DD-PBE0 on HSE06 geometries run on HfO2 (space group Pca21), Sc on Hf's site next to Zr on Hf's site, charge 0, spin 1/2, about C1 symmetry (remark: the electron may be partly the host's own) finished: net spin magnetization summed over all Hf sites = -0.03 electrons, net spin magnetization summed over all O sites = 1.04 electrons, net spin magnetization summed over all Sc sites = -0.01 electrons, net spin magnetization summed over all Zr sites = 0.00 electrons